LiSr₂AgN₂ [P4₂/mnm, No. 136] was studied in the RPA on formation and cohesion (on PBEsol's orbitals), where its cohesive energy by the RPA equals 3.27 eV per atom and its formation energy by the RPA equals -0.47 eV per atom.
Lu₂O₂Se (lutetium oxyselenide) [P3̄m1, No. 164] was studied in DFT (PBE), where its volume equals 16.6 Å³ per atom.